Crystal, Symmetry, Case, Theory, Calculated widest DOS gap near the Fermi level EF [eV], Calculated gap between the highest occupied and lowest unoccupied levels [eV]
Sn3GeSe4, Pm, "Cu dopant on a Ge site, 1 in 4", HSE06 hybrid DFT, 0.859, 0.000